First-principles data

Crystal & Space group & Case & Theory & Remark & Lowest resonance frequency of phonon scattering from scattering phase shifts, sharp and broad resonances alike [THz] \\
\hline
4H-SiC & P63mc & Ti on C's site, 4H polytype, hexagonal (h) C site, charge +1, 1 unpaired electron, Ti relaxed off the site, like an interstitial beside a vacancy & PBEsol (partly with r²SCAN force constants) + T-matrix & not checked against measurements; the defect's scattering is probably a little low; a charged defect's resonance can depend on the cell's size; leaves out scattering by the defect's spin or reorientation; from a small supercell, whose images affect the defect strongly & 4.7 \\